DFT-PBE predicts that BiPd2AsBr2 [P2_1] has an average distance from Bi to its 4 nearest neighbors of 2.787 Å.